Calculated properties

LAK on r2SCAN geometries gives a Ga atom (bonded to 4 O; 3.48 Å from the defect) at an O vacancy holding one H (charge -1; as H on metal; the missing O was bonded to 1 In, 1 Ga and 2 Zn; nearest metals Ga at 2.0 Å, In at 2.1 Å, Zn at 2.3 Å, Zn at 2.4 Å and In at 3.6 Å) in amorphous form of InGaZnO4 (remark: such values missed their lab check; a learned potential made the glass; it may ionize in a larger cell; metals trap two of the electrons, and in HSE06 such forms are almost never as stable as charge +1) a ⁷¹Ga quadrupolar coupling constant C_Q of 15.6 MHz.